We ran r²SCAN on Ta diffusion along the (11-22)[1-100] symmetric tilt grain boundary in hcp Ru (remark: this method missed its lab check) and found that its activation energy Q for diffusion parallel to [1-100], incl. any defect formation is 4.25 eV, its activation energy Q for diffusion parallel to [11-2-3], incl. any defect formation is 3.71 eV, its activation energy difference relative to bulk diffusion, along the easiest direction is -1.39 eV and its Qgb,min − Q_bulk + E_seg is -1.73 eV.
When Al migration in bulk Rh is calculated with r²SCAN (remark: this method missed its lab check), the activation energy for diffusion (including any defect formation energy) is 3.47 eV.
When grain-boundary diffusion of Ti in the bcc Mo Σ13 (510)[001] symmetric tilt boundary is calculated with RPBE (remark: the same calculation in r2SCAN missed its lab check), the activation energy Q for diffusion parallel to [001], incl. any defect formation is 2.77 eV, the activation energy Q for diffusion parallel to [1-50], incl. any defect formation is 4.18 eV, the activation energy difference relative to bulk diffusion, along the easiest direction is -1.32 eV and the Qgb,min − Q_bulk + E_seg is -1.45 eV.
When grain-boundary diffusion of S in the fcc Cu Σ5 (001) twist boundary is calculated with RPBE (remark: the same calculation in r2SCAN missed its lab check; may depend on the cell's width), the activation energy Q for diffusion parallel to [310], incl. any defect formation is 0.55 eV, the activation energy Q for diffusion parallel to [-130], incl. any defect formation is 0.55 eV, the activation energy difference relative to bulk diffusion, along the easiest direction is -0.73 eV and the Qgb,min − Q_bulk + E_seg is -1.31 eV.